DFT results

Task: estimate the DFT-PBEsol result for Sr2CoO3Cl [P4/nmm] (no spin).
Answer: average DOS within approximately ±0.4 eV of the Fermi level 0.510 states/eV per atom and total energy with respect to the ferromagnetically initialised solution -26.03 meV per Co atom

Q: What does AM05 give for Ru2Co3Si10 [R-3m] (at 10 GPa)?
A: The average DOS within approximately ±0.4 eV of the Fermi level is 0.332 states/eV per atom.

Task: estimate the SG4 result for Mg3AlB8 [P6/mmm].
Answer: average DOS within approximately ±0.4 eV of the Fermi level 0.189 states/eV per atom, modulus of rigidity (Hill average) 126.9 GPa, Young's modulus (Voigt–Reuss–Hill average) 303.1 GPa, second-order elastic constant C11 490.0 GPa, second-order elastic constant C12 66.69 GPa and second-order elastic constant C13 26.45 GPa

Task: estimate the OFR2 result for gamma-brass Cu9In4 (at 5 GPa).
Answer: average DOS within approximately ±0.4 eV of the Fermi level 0.184 states/eV per atom

Q: What does DFT-PBEsol give for GdCo2Ge2 [I4/mmm] (+1.5% shear strain between [001] and [100])?
A: The average DOS within approximately ±0.4 eV of the Fermi level is 0.727 states/eV per atom, the strain energy is 0.996 meV per atom and the shear stress component is 1.390 GPa.

Q: What does DFT (r2SCAN) give for Hf4Mn2Fe3Co3 [C2/m]?
A: The average DOS within approximately ±0.4 eV of the Fermi level is 0.664 states/eV per atom, the spin polarisation in the vicinity of the Fermi level is -18.69 % and the largest atomic spin magnetic moment is 2.583 μ_B.

Task: estimate the HISS result for Au5Al [Pmmn] (remark: doubtful).
Answer: average DOS within approximately ±0.4 eV of the Fermi level 0.210 states/eV per atom

Task: estimate the DFT (LDA) result for CrPt4 [P-1] (-1.2% biaxial strain in the (100) plane).
Answer: average DOS within approximately ±0.4 eV of the Fermi level 1.193 states/eV per atom and largest atomic spin magnetic moment 2.120 μ_B

Task: estimate the optB88-vdW result for Mg4Zn2STe5 [P3m1] (on the lattice of Mg4Sn2STe5).
Answer: average DOS within approximately ±0.4 eV of the Fermi level 0.215 states/eV per atom

Q: What does DFT (r2SCAN) give for Ti2Cr2CN3 [Cmm2] (+0.5% uniaxial strain along [001])?
A: The average DOS within approximately ±0.4 eV of the Fermi level is 0.302 states/eV per atom, the largest atomic spin magnetic moment is 2.580 μ_B, the strain energy is 0.339 meV per atom and the axial stress under uniaxial loading (tensile positive) is 2.554 GPa.

Q: What does hybrid DFT (HSE06) give for Ni2BiSbAs2 [P2_1]?
A: The average DOS within approximately ±0.4 eV of the Fermi level is 0.265 states/eV per atom.

Task: estimate the optB88-vdW result for W6AgSe8 [R-3].
Answer: average DOS within approximately ±0.4 eV of the Fermi level 0.552 states/eV per atom

Task: estimate the OFR2 result for Zr6FeCd5 [Immm] (at 6 GPa).
Answer: average DOS within approximately ±0.4 eV of the Fermi level 0.727 states/eV per atom

Task: estimate the DFT (LDA) result for Mg3CdSnO6 [R3m].
Answer: average DOS within approximately ±0.4 eV of the Fermi level 0.287 states/eV per atom

Task: estimate the MVS result for Ba2AgGa2O6 [C2/m].
Answer: average DOS within approximately ±0.4 eV of the Fermi level 0.190 states/eV per atom

Task: estimate the MS0 result for MoAsP [Pca21].
Answer: average DOS within approximately ±0.4 eV of the Fermi level 0.212 states/eV per atom